Computed values

Task: estimate the r²SCAN+rVV10 result for a 6-layer stack of BN in Ab Ca Bc Ca Ab Bc stacking (sites lettered from the bottom, anions in capitals).
Answer: van der Waals gap between the facing atomic planes of layers 1 and 2 from the bottom 3.277 Å, van der Waals gap between the facing atomic planes of layers 2 and 3 from the bottom 3.260 Å, van der Waals gap between the facing atomic planes of layers 3 and 4 from the bottom 3.258 Å, van der Waals gap between the facing atomic planes of layers 4 and 5 from the bottom 3.263 Å and van der Waals gap between the facing atomic planes of layers 5 and 6 from the bottom 3.277 Å

Q: What does rev-vdW-DF2 give for a stack of α-In2Se3 (fourfold side up), α-In2Se3 (fourfold side down) and α-In2Se3 (fourfold side down) (bottom to top) in AcBbA CaAbC BcCaB stacking (sites lettered from the bottom, anions in capitals) (remark: not checked against measurements; rough, as the gap is nearly or fully closed; sensitive to the choice of valence shells)?
A: The van der Waals gap between the facing atomic planes of layers 1 and 2 from the bottom is 3.022 Å and the van der Waals gap between the facing atomic planes of layers 2 and 3 from the bottom is 3.044 Å.